With WC, we obtain for Ga3AlP2As2 in R3m, rhombohedral (remark: doubtful: it includes the strain energy of another functional's geometry) a formation energy from the elements of -0.4 eV/atom.

Calculations on SrNiSiN in P4/nmm, tetragonal with HSE (remark: doubtful: it includes the strain energy of another functional's geometry) yield a formation energy from the elements of -0.8 eV/atom.

Calculations on Zr4Hf3TiGe4 in I-42m, tetragonal (at the lattice parameters of Zr4TiNb3Ge4) with PBEsol+DMFT yield a computed Eg of 0.0 eV.

With revPBE0, we obtain for Mg3Zn3S2Se4 in Cm, monoclinic (+2% strain along [010], no Poisson relaxation) a computed Eg of 3.7 eV.